CoCuAl2 [P4/mmm]
functional: DFT (PBEsol)
volume per atom: 12 A^3/atom

La$_{2}$RuMnO$_{6}$ [#225]
functional: SevenNet-0 (machine-learned potential)
volume per atom: 13 A^3/atom

Ir$_{2}$PtNiSi$_{4}$ [#6], +1.2% biaxial strain in the (100) plane
functional: DFT (PBEsol)
volume per atom: 14 A^3/atom

silver ferrite [#63]
functional: HSE03
largest on-site spin moment: 4.039 μB

Ti$_{2}$TaCo$_{6}$Al$_{3}$ [#25], +1.5% biaxial strain in the (001) plane, other dimensions held
functional: optB86b-vdW
net magnetization: 0.0 Bohr magnetons per atom

CoCu$_{3}$Al$_{3}$ [#44], +2.25% biaxial strain in the (100) plane
functional: DFT (PBEsol)
remark: doubtful
lattice strain perpendicular to the (100) planes: -2.044 %

Ru$_{3}$Rh [#221], +1% biaxial strain in the (110) plane
functional: DFT (PBE)
volume per atom: 14 A^3/atom

W$_{2}$MoS$_{5}$Se [#8], -2% uniaxial strain along [010]
functional: PBE+D3(BJ)
volume per atom: 18 A^3/atom

Sn$_{5}$Te$_{4}$ [#139]
functional: LAK
density of states N(E) averaged over approximately E$_{F}$ ± 0.2 eV: 0.367 states/eV per atom

ZrMoS$_{4}$ [#187], +1% biaxial strain in the (0001) plane
functional: GFN1-xTB (tight binding)
remark: doubtful: it relaxed to a cell whose proportions differ from the given one's by over 8%
computed energy band gap: 0.4 eV

Mn2PdCo [Pmmm]
functional: DFT (LDA)
remark: not the ground state
average band velocity magnitude at E$_{F}$: 2.440 10⁵ m/s
degree of spin polarisation around E$_{F}$: 0.21 %
largest on-site spin moment: 2.168 μB

aluminum antimonide [#216], on the lattice of GaSb
functional: hybrid DFT (HSE06)
computed energy band gap: 1.7 eV
lab value: unstrained AlSb (F-43m): band gap = 1.62 eV (300 K)